First-principles data

compound & symmetry & system & method & result \\
\hline
AuMnO$_2$ & C2/m & on the lattice of AgMnO2 & DFT-PBEsol & lowest q = 0 optical phonon frequency ν$_{opt}$ (minus sign if imaginary) 98.10 cm^-1 \\
ScAgAl & Amm2 & - & DFT (r2SCAN) & volume per atom 18.8 A^3/atom \\
NaAlTe$_2$ & I-42d & on the lattice of AgAlTe2 & revM06 & calculated band-gap energy 4.67 eV \\
Cd2SnPbPSb3 & P1 & - & DFT-PBEsol & ΔE$_f$ 0.06 eV per atom \\
HgMn3STe3 & C2 & - & DFT (r2SCAN) & ΔE$_f$ -0.56 eV per atom \\
TaNbW2Mo8 & P-1 & -1.2% biaxial strain in the (100) plane & DFT-PBEsol & volume per atom 15.5 A^3/atom \\
ZnCdPb2P3As & P1 & - & SG4 & calculated band-gap energy 0.00 eV \\
Hg$_2$Zn$_2$STe$_2$Se & Pm & - & hybrid DFT (HSE06) & calculated band-gap energy 0.31 eV \\